Computed values

LiSnCl3 (space group P1, #1) by WC (remark: doubtful: it includes the strain energy of another functional's geometry) -> heat of formation -1.35 eV/atom